First-principles data

Zr$_{5}$Se$_{2}$S$_{2}$ [C2/m]; GGA-PBEsol; density of electronic states g(E) within roughly 0.4 eV on either side of the Fermi level: 0.636 states/eV per atom; mixing enthalpy with respect to I4/m Zr$_{5}$Se$_{4}$ and I4/m Zr$_{5}$S$_{4}$: -3.282 meV atom⁻¹
Hf4IrAu [P4/mmm]; HSE06; density of electronic states g(E) within roughly 0.4 eV on either side of the Fermi level: 0.396 states/eV per atom
LaTiPO [P4/nmm]; WC; density of electronic states g(E) within roughly 0.4 eV on either side of the Fermi level: 0.512 states/eV per atom
SrCoGe$_{2}$ [R$\bar{3}$m], neutral vacant germanium site (Va$_\text{Ge}$), 32 atoms per supercell; r²SCAN+rVV10; density of electronic states g(E) within roughly 0.4 eV on either side of the Fermi level: 0.528 states/eV per atom; spin polarization ratio near the Fermi energy: -39.63 %; largest atomic spin magnetic moment: 1.188 μ_B
BaMgAg$_{2}$In$_{2}$ [C2/m], rubidium on the barium site (Rb$_\text{Ba}$), 1 in every 4 substituted; GGA-PBEsol; density of electronic states g(E) within roughly 0.4 eV on either side of the Fermi level: 0.472 states/eV per atom
Zr$_{2}$IrP [P$\bar{1}$], titanium on the zirconium site (Ti$_\text{Zr}$) (next to 3 Ir and 4 P), 1 in every 16 substituted; r²SCAN; density of electronic states g(E) within roughly 0.4 eV on either side of the Fermi level: 0.634 states/eV per atom
Hf$_{2}$Zn$_{3}$Ga [Fmmm]; r²SCAN+SOC; density of electronic states g(E) within roughly 0.4 eV on either side of the Fermi level: 0.402 states/eV per atom
Ti$_{6}$CuAl$_{5}$ [Cmmm], hafnium on the titanium site (Hf$_\text{Ti}$) (next to 6 Al, 2 Cu and 4 Ti), 1 in every 18 substituted; HSE06; density of electronic states g(E) within roughly 0.4 eV on either side of the Fermi level: 0.628 states/eV per atom
beta-Mn-type Mo$_{3}$Al$_{2}$C; OFR2; density of electronic states g(E) within roughly 0.4 eV on either side of the Fermi level: 0.656 states/eV per atom
NaPt$_{3}$O$_{4}$ [Pm$\bar{3}$n]; BEEF-vdW; density of electronic states g(E) within roughly 0.4 eV on either side of the Fermi level: 0.297 states/eV per atom
PdNb$_{2}$S$_{6}$ [C2/m], neutral palladium antisite on the sulfur site (Pd$_\text{S}$) (site 2 of 3), 27 atoms per supercell; HSE06; density of electronic states g(E) within roughly 0.4 eV on either side of the Fermi level: 0.065 states/eV per atom
Pd$_{5}$Zn$_{2}$Si [Pbam]; r²SCAN; density of electronic states g(E) within roughly 0.4 eV on either side of the Fermi level: 0.266 states/eV per atom
MnAl12 [Im-3], Pd substituting for Al, 1 in 24; HSEsol; density of electronic states g(E) within roughly 0.4 eV on either side of the Fermi level: 0.286 states/eV per atom
Zr$_{2}$VAl$_{3}$ [R$\bar{3}$m], germanium on the aluminum site (Ge$_\text{Al}$), 1 in every 12 substituted; HSE06; density of electronic states g(E) within roughly 0.4 eV on either side of the Fermi level: 0.590 states/eV per atom
W; LDA; density of electronic states g(E) within roughly 0.4 eV on either side of the Fermi level: 0.557 states/eV per atom
LaPd2Al4Si [P4/nmm], Sn substituting for Si, 1 in 4; r²SCAN+D3(BJ)-ATM; density of electronic states g(E) within roughly 0.4 eV on either side of the Fermi level: 0.334 states/eV per atom
Ti$_{3}$MoRh$_{2}$ [P4/mmm], zirconium on the titanium site (Zr$_\text{Ti}$) (8-fold site), 1 in every 12 substituted; HSE06; density of electronic states g(E) within roughly 0.4 eV on either side of the Fermi level: 0.463 states/eV per atom
alpha-Nb$_{2}$C [Pnma], germanium on the carbon site (Ge$_\text{C}$), 1 in every 8 substituted; rev-vdW-DF2; density of electronic states g(E) within roughly 0.4 eV on either side of the Fermi level: 0.554 states/eV per atom
CaAuAl [P31m], neutral vacant calcium site (Va$_\text{Ca}$), 27 atoms per supercell; HSE06; density of electronic states g(E) within roughly 0.4 eV on either side of the Fermi level: 0.380 states/eV per atom
TaV$_{2}$Fe$_{3}$ [P4/mmm]; AM05; density of electronic states g(E) within roughly 0.4 eV on either side of the Fermi level: 1.081 states/eV per atom
Pt$_{2}$In$_{3}$ [P$\bar{3}$m1]; GGA-PBEsol; density of electronic states g(E) within roughly 0.4 eV on either side of the Fermi level: 0.235 states/eV per atom
Ba3LaSn2O9 [P-3m1], neutral Ba vacancy (site 1 of 2), 30-atom cell; HISS; density of electronic states g(E) within roughly 0.4 eV on either side of the Fermi level: 0.620 states/eV per atom
Nb$_{3}$In [Pm$\bar{3}$n], lead on the indium site (Pb$_\text{In}$), 1 in every 8 substituted; LDA; density of electronic states g(E) within roughly 0.4 eV on either side of the Fermi level: 1.270 states/eV per atom
Ti$_{2}$Nb$_{2}$GaC$_{3}$ [P6$_{3}$/mmc], zirconium on the titanium site (Zr$_\text{Ti}$), x_Zr = 8.33%; r²SCAN+SOC; density of electronic states g(E) within roughly 0.4 eV on either side of the Fermi level: 0.427 states/eV per atom
ordered Hf$_{0.25}$Zr$_{0.25}$Ti$_{0.5}$N [R$\bar{3}$m]; MVS; density of electronic states g(E) within roughly 0.4 eV on either side of the Fermi level: 0.380 states/eV per atom
LaMo$_{6}$Se$_{8}$ [R$\bar{3}$], bromine on the selenium site (Br$_\text{Se}$) (4-fold site), 1 in every 16 substituted; r²SCAN+SOC; density of electronic states g(E) within roughly 0.4 eV on either side of the Fermi level: 0.296 states/eV per atom
ordered YZn$_{4}$In$_{0.5}$Ga$_{0.5}$ [Immm]; rMS-RPBEl; density of electronic states g(E) within roughly 0.4 eV on either side of the Fermi level: 0.337 states/eV per atom
Hf$_{2}$Ge [I4/mcm], gallium on the germanium site (Ga$_\text{Ge}$), 1 in every 8 substituted; GGA-PBEsol; density of electronic states g(E) within roughly 0.4 eV on either side of the Fermi level: 0.511 states/eV per atom
MoSiC$_{2}$ [R3m], neutral carbon antisite on the molybdenum site (C$_\text{Mo}$), 28 atoms per supercell; GGA-PBEsol (remark: doubtful: the average over energy may be far from the value at the Fermi level itself, and can even change the other way); density of electronic states g(E) within roughly 0.4 eV on either side of the Fermi level: 0.420 states/eV per atom
ordered Mg$_{2.5}$Zn$_{0.5}$In [C2/m], tin on the indium site (Sn$_\text{In}$), 1 in every 8 substituted; HSE06; density of electronic states g(E) within roughly 0.4 eV on either side of the Fermi level: 0.331 states/eV per atom
Yb$_{3}$Pt$_{4}$ [R$\bar{3}$], gold on the platinum site (Au$_\text{Pt}$) (site 1 of 3), 1 in every 16 substituted; GGA-PBEsol; density of electronic states g(E) within roughly 0.4 eV on either side of the Fermi level: 6.587 states/eV per atom
hexagonal ZrO [P-62m], Co substituting for Zr (3-fold site), 1 in 18; HSE06; density of electronic states g(E) within roughly 0.4 eV on either side of the Fermi level: 0.172 states/eV per atom